{"compound": "tetragonal Cu1 Mn2 Ni2 Pd1", "space_group": "I4/mmm, #139", "system": "I4/mmm-ordered, unlike-pair fraction 56%", "method": "r2SCAN meta-GGA", "volume [Å³/atom]": 12.8}
{"compound": "niobium gallium carbide MAX phase", "space_group": "P63/mmc, #194", "system": "+1% [0001] uniaxial strain", "method": "r2SCAN+SOC", "electronic density of states near the Fermi level (within about 0.2 eV) [states/eV per atom]": 0.416, "E_strain [meV per atom]": 0.832, "uniaxial stress (+ tensile, − compressive) [GPa]": 1.991}
{"compound": "orthorhombic Fe3 Mn2 Ni1 Pt2", "space_group": "Pmm2, #25", "system": "pressure: 9 GPa", "method": "r2SCAN meta-GGA", "remark": "not the ground state", "calculated band gap E_g [eV]": 0.00}
{"compound": "tetragonal B2 In2 P1 Sb3", "space_group": "P-4m2, #115", "method": "GGA-PBEsol", "compression modulus [GPa]": 72}
{"compound": "tetragonal As2 Hf1 Mn2", "space_group": "I4/mmm, #139", "system": "(110) plane strained biaxially by -0.5%", "method": "HSE06 hybrid DFT", "calculated band gap E_g [eV]": 0.00}
{"compound": "ilmenite CdSnO3", "space_group": "R-3", "system": "-2% uniaxial strain along [11-20]", "method": "PET-OMAD-S+D3(BJ) (machine-learned potential)", "E_strain [meV per atom]": 2.493, "uniaxial stress (+ tensile, − compressive) [GPa]": -3.047}
{"compound": "trigonal Mn1 O6 S1 Sr1", "space_group": "P312, #149", "method": "HSE06 hybrid DFT", "average electron effective mass [m_e]": 1.23}
{"compound": "monoclinic Hg1 S2 Zn1", "space_group": "P21/m, #11", "method": "r2SCAN+rVV10", "directional harmonic mean hole mass ⟨1/m_h*⟩⁻¹ [m_e]": 0.348}
{"compound": "cubic Au6 Ge1 Sr2", "space_group": "Fm-3m, #225", "method": "MS1", "volume [Å³/atom]": 22.0}
{"compound": "orthorhombic Ga1 In4 N6 Sc1", "space_group": "Pmm2, #25", "method": "PET-OMAD-S (machine-learned potential)", "formation energy [eV atom⁻¹]": -0.38}
{"compound": "tetragonal Br2 Cl4 Te1 Tl2", "space_group": "I4/mmm, #139", "method": "GGA-PBEsol", "directional harmonic mean hole mass ⟨1/m_h*⟩⁻¹ [m_e]": 2.302}
{"compound": "rhombohedral In1 La1 Se1 Te1", "space_group": "R3m, #160", "method": "GGA-PBEsol", "calculated direct band gap [eV]": 1.368}
{"compound": "tetragonal Co1 Rh7", "space_group": "I4/mmm, #139", "method": "GGA-PBEsol", "electronic density of states near the Fermi level (within about 0.4 eV) [states/eV per atom]": 1.369, "maximum site-projected spin moment [μB]": 1.716}
{"compound": "rhombohedral Cd7 S1 Se5 Te1", "space_group": "R3m, #160", "method": "TASK", "electronic density of states near the Fermi level (within about 0.4 eV) [states/eV per atom]": 0.075}
{"compound": "monoclinic silicon tetrafluoride", "space_group": "C2/c, #15", "method": "B3LYP", "calculated band gap E_g [eV]": 10.48}
{"compound": "tetragonal Se4 V5", "space_group": "I4/m, #87", "method": "GGA-PBEsol", "electronic density of states near the Fermi level (within about 0.2 eV) [states/eV per atom]": 0.703}
{"compound": "As5 P1", "system": "two-dimensional (2D) nanosheet, under an in-plane biaxial strain of +1.5%", "method": "DFT-LDA", "remark": "doubtful", "ionization energy [eV]": 4.41}
{"compound": "ZrNb2Si2C5", "space_group": "P3m1", "system": "P3m1 order with 30% unlike pairs", "method": "GGA-PBEsol", "volume [Å³/atom]": 12.9}
{"compound": "tetragonal Ag1 Cu3 Rh2", "space_group": "P4/mmm, #123", "method": "PET-OMat-S (machine-learned potential)", "shear modulus (VRH average) [GPa]": 48.61, "VRH Young's modulus [GPa]": 131.8, "C11 [GPa]": 211.6, "C12 [GPa]": 112.0, "C13 [GPa]": 139.7, "C33 [GPa]": 165.1}
{"compound": "rhombohedral C3 P1 Zr4", "space_group": "R-3m, #166", "method": "PET-OMat-S (machine-learned potential)", "compression modulus [GPa]": 187}
{"compound": "tetragonal Li4 O5 U1", "space_group": "I4/m, #87", "system": "(001) plane strained biaxially by +2.25%", "method": "HSE06 hybrid DFT", "calculated direct band gap [eV]": 4.225, "E_strain [meV per atom]": 3.911, "mean biaxial stress (tension positive) [GPa]": 2.568}
{"compound": "rhombohedral F6 Pb1 Re1", "space_group": "R-3m, #166", "method": "DD-RSH-CAM", "calculated band gap E_g [eV]": 6.11}
{"compound": "monoclinic ruthenium monosilicide", "space_group": "P21/c, #14", "system": "in the FeSi lattice", "method": "GGA-PBEsol", "electronic density of states near the Fermi level (within about 0.2 eV) [states/eV per atom]": 0.417}
{"compound": "CO2", "space_group": "Pa-3", "system": "at 0.5 GPa", "method": "HSE06+D3", "calculated direct band gap [eV]": 8.628}